First-principles data

Formula, Symmetry, Theory, ωp (E ∥ a) [eV], c-axis plasma frequency [eV]
SrIrGe3, I4mm, PBEsol+SOC, 3.6, 4.5